Computed values

According to r²SCAN+rVV10, PrBr (space group No. 194) has a formation energy from the elements of -1.4 eV/atom. According to r²SCAN+D4, titanium nitride fluoride (TiNF) (space group No. 129) has a formation energy from the elements of -2.5 eV/atom. At the r2SCAN level, MgAlGe (space group P4/nmm) shows a formation energy from the elements of 0.0 eV/atom. According to r2SCAN, NaPt4In4 (space group No. 166) has a formation energy from the elements of -0.5 eV/atom. At the r²SCAN+D4 level, tungsten(VI) dioxydiiodide (WO2I2) (space group No. 44) shows a formation energy from the elements of -1.4 eV/atom. According to r2SCAN, BaMn2As2 (space group I4/mmm) has a formation energy from the elements of -1.0 eV/atom. At the r²SCAN+rVV10 level, KZnAs (space group No. 187) shows a formation energy from the elements of -0.6 eV/atom. At the r2SCAN level, KCuTiS3 (space group Pnma) shows a formation energy from the elements of -1.3 eV/atom. According to r²SCAN+rVV10, Eu2SnCl6 (space group No. 139) has a formation energy from the elements of -2.3 eV/atom. At the r2SCAN level, CaNi2B2N (space group No. 139) shows a formation energy from the elements of -0.7 eV/atom. At the rev-vdW-DF2 level, Sr2AuN (space group No. 63) shows a formation energy from the elements of -0.8 eV/atom. At the r²SCAN+D4 level, SbSBr (space group Pmmn) shows a formation energy from the elements of -0.4 eV/atom. According to r2SCAN, Ca3SbN (space group Pm-3m) has a formation energy from the elements of -1.3 eV/atom. According to r2SCAN, SrPtSi3 (space group I4mm) has a formation energy from the elements of -0.7 eV/atom. At the HSE06 level, thallium thiogallate (TlGaS2) (space group No. 119) shows a formation energy from the elements of -0.7 eV/atom. According to r2SCAN, ThSiS (space group P4/nmm) has a formation energy from the elements of -1.5 eV/atom. At the PBEsol level, MgZnGa (space group P63mc) shows a formation energy from the elements of -0.1 eV/atom. According to PBE, Ce2GeSi3 (space group P-6m2) has a formation energy from the elements of -0.6 eV/atom. At the r2SCAN level, Li2SiN2 (space group Ibam) shows a formation energy from the elements of -1.1 eV/atom. At the r2SCAN level, NaScAs2O7 (space group No. 5) shows a formation energy from the elements of -2.1 eV/atom. At the r2SCAN level, Ba2GeS3F2 (space group Pnma) shows a formation energy from the elements of -2.4 eV/atom. According to r²SCAN+rVV10, BiBr (space group Cmcm) has a formation energy from the elements of -0.5 eV/atom. At the r²SCAN+U level, TlBaCoF6 (space group F-43m) shows a formation energy from the elements of -2.8 eV/atom. According to r2SCAN, MgZnO2 (space group No. 123) has a formation energy from the elements of -2.3 eV/atom. According to r²SCAN+rVV10, BaHgGeS4 (space group No. 40) has a formation energy from the elements of -1.0 eV/atom. According to r²SCAN+D4, LiIBr2 (space group No. 84) has a formation energy from the elements of -0.8 eV/atom. According to r²SCAN+rVV10, NaSrSn (space group P63/mmc) has a formation energy from the elements of -0.4 eV/atom. According to r²SCAN+U, LiNi2FeO4 (space group No. 65) has a formation energy from the elements of -1.6 eV/atom. According to r2SCAN, SnGeO3 (space group No. 162) has a formation energy from the elements of -1.7 eV/atom. According to r²SCAN+rVV10, Cs2PdSb2 (space group No. 63) has a formation energy from the elements of -0.6 eV/atom. At the r2SCAN level, Mg3Ti5C2O4 (space group No. 166) shows a formation energy from the elements of -2.0 eV/atom. According to r2SCAN, Li2Hg2GeTe5 (space group No. 1) has a formation energy from the elements of -0.4 eV/atom.